DFT results

Q: What does GGA-PBEsol give for ordered NaCuSe<sub>0.5</sub>Te<sub>0.5</sub> in P4mm, No. 99?
A: The hole eff. mass (directional harmonic avg.) is 0.190 m₀.

Task: estimate the rev-vdW-DF2 result for SnHgS<sub>2</sub> in R3m, No. 160.
Answer: hole eff. mass (directional harmonic avg.) 0.778 m₀, G<sub>H</sub> 7.95 GPa, Hill-averaged Young's modulus 22.14 GPa, elastic stiffness constant C<sub>11</sub> 39.99 GPa and elastic stiffness constant C<sub>12</sub> 28.69 GPa